- GaAl₃Mo₄Zr₄ (space group Amm2), (001) biaxial strain, ε = -2.4%: r²SCAN lattice parameter a 5.272 angstrom, b lattice parameter 5.273 angstrom, lattice constant c 15.16 angstrom, D_calc 7.088 g/cc, nearest-neighbor distance averaged over all atoms 2.694 angstrom, d_min(Ga–first shell) 2.706 angstrom
- AuLaSO₂ (space group P2₁), (001) biaxial strain, ε = -3.6%: HSE06 lattice parameter a 3.901 angstrom, b lattice parameter 6.597 angstrom, lattice constant c 7.719 angstrom, D_calc 6.824 g/cc, nearest-neighbor distance averaged over all atoms 2.121 angstrom, d_min(S–first shell) 2.318 angstrom